When an orthorhombic NbO8TaW2(010) slab [Cmmm] (7.0 Å film) is calculated with DFT (PBE) (remark: doubtful: it includes the strain energy of another functional's geometry), the specific surface energy is 0.96 J/m².
We ran DFT (r2SCAN) on the (100) surface of GeSi2C2Sn [I-4m2] (6.9 Å film) and found that its specific surface energy is 1.42 J/m².
When a tetragonal NbTi(110) slab [I4_1/amd] (6.8 Å film) is calculated with DFT (PBEsol), the specific surface energy is 2.07 J/m².
We ran DFT (PBEsol) on a monoclinic MgO3Zn2(100) slab [C2] (9.7 Å film) and found that its specific surface energy is 1.22 J/m².